DFT results

r²SCAN+rVV10 gives NH4Li(H2PO4)2 (P21/c) a hydrostatic pressure coefficient of the energy gap of 112 meV/GPa, a calculated change in band gap per unit volumetric strain of -4.00 eV, a calculated rate of change of the minimum vertical gap with the natural logarithm of volume of -4.24 eV and a B of 35.6 GPa. r2SCAN gives Ga2Ge4La3 (C2/m) an enthalpy of formation of -0.80 eV per atom. r2SCAN predicts that MgHfAu2 (P4/mmm) has a width of the photon-energy range with hyperbolic dispersion of 0.00 eV and an interband ε_2 averaged over 800–2500 nm of 29. r2SCAN predicts that C3N4OZr8 (R-3m) has a Zr-4d N(E_F) per eV per Zr atom of 0.42, a C-2p N(E_F) per eV per C atom of 0.096, an O-2p N(E_F) per eV per O atom of 0.082 and a N-2p N(E_F) per eV per N atom of 0.099.